{"formula": "C1 Ga2 Ta4 (100) surface", "sg": "No. 55", "case": "d_slab = 3.6 Å", "xc": "GAM", "work function [eV]": 4.0}
{"formula": "Ge1 Ta2 (101) surface", "sg": "No. 140", "case": "d_slab = 4.0 Å", "xc": "r2SCAN+D3(BJ)", "work function [eV]": 4.3}
{"formula": "Ge3 La1 Os1 (100) surface", "sg": "No. 107", "case": "d_slab = 8.8 Å", "xc": "r2SCAN+D3(BJ)", "work function [eV]": 4.3}
{"formula": "Al1 Co1 Li1 Ta1 (110) surface", "sg": "No. 216", "case": "d_slab = 8.3 Å", "xc": "r2SCAN meta-GGA", "work function [eV]": 3.5}
{"formula": "Au2 Sn1 (101) surface", "sg": "No. 139", "case": "d_slab = 10.2 Å", "xc": "HSE06 hybrid DFT", "remark": "doubtful", "work function [eV]": 4.3}
{"formula": "Hf3TiAs4", "sg": "P3m1", "case": "(11-20) surface, 7.4 Å film", "xc": "HSE06 hybrid DFT", "work function [eV]": 4.1}
{"formula": "In2 Rh2 Zn1 (100) surface", "sg": "No. 127", "case": "d_slab = 13.0 Å", "xc": "vdW-DF3-opt1", "work function [eV]": 4.5}
{"formula": "Mo1 V1 (101) surface", "sg": "No. 129", "case": "d_slab = 10.9 Å", "xc": "MS-B86bl", "work function [eV]": 4.0}
{"formula": "Au1 Ca1 Sr2 (110) surface", "sg": "No. 62", "case": "d_slab = 9.4 Å", "xc": "N12-SX", "work function [eV]": 2.4}
{"formula": "Ag2 Au2 Mg3 (11-20) surface", "sg": "No. 166", "case": "d_slab = 9.2 Å", "xc": "TASK", "work function [eV]": 3.8}
{"formula": "Ca2 Ir1 Sr1 (001) surface", "sg": "No. 63", "case": "d_slab = 9.2 Å", "xc": "GGA-PBEsol", "work function [eV]": 2.8}
{"formula": "Y2Pd2In", "sg": "P4/mbm", "case": "(100) surface, 3.8 Å film", "xc": "GGA-PBEsol", "work function [eV]": 3.2}
{"formula": "Ca1 La2 O2 (101) surface", "sg": "No. 139", "case": "d_slab = 12.0 Å", "xc": "HSE12", "work function [eV]": 2.0}
{"formula": "La1 Sb1 (110) surface", "sg": "No. 123", "case": "d_slab = 17.5 Å", "xc": "optB86b-vdW", "remark": "doubtful", "work function [eV]": 3.7}
{"formula": "Co2 Ni4 Zr1 (101) surface", "sg": "No. 139", "case": "d_slab = 3.7 Å", "xc": "HSE06 hybrid DFT", "remark": "doubtful", "work function [eV]": 4.4}
{"formula": "Hf3Zr6N", "sg": "Cmc21", "case": "(010) surface, 8.4 Å film", "xc": "DFT-LDA", "work function [eV]": 3.7}
{"formula": "CaSc4Zn5", "sg": "P4/mmm", "case": "(110) surface, 9.5 Å film", "xc": "WC", "work function [eV]": 2.9}
{"formula": "Au4 Pd3 (010) surface", "sg": "No. 71", "case": "d_slab = 9.8 Å", "xc": "optB88-vdW", "work function [eV]": 5.5}
{"formula": "Ag1 Sc1 Zn2 (110) surface", "sg": "No. 216", "case": "d_slab = 6.8 Å", "xc": "HSE06 hybrid DFT", "work function [eV]": 4.0}
{"formula": "As1 Nb1 Ni1", "case": "(100) slab, ~9 Å thick, outermost As replaced by Ge", "xc": "r2SCAN meta-GGA", "work function [eV]": 4.8}
{"formula": "Ag1 Ta8 (100) surface", "sg": "No. 139", "case": "d_slab = 9.6 Å", "xc": "r2SCAN+SOC", "work function [eV]": 3.9}
{"formula": "Ag3 Cu1", "case": "(0001) slab, ~9 Å thick, outermost Ag replaced by Au", "xc": "HSE06 hybrid DFT", "work function [eV]": 4.8}
{"formula": "Al1 Co1 Fe4 (101) surface", "sg": "No. 123", "case": "d_slab = 10.7 Å", "xc": "HSE06 hybrid DFT", "work function [eV]": 3.9}
{"formula": "Fe2 Mn1 Ni3 (110) surface", "sg": "No. 38", "case": "d_slab = 6.1 Å", "xc": "GGA-PBEsol", "work function [eV]": 4.3}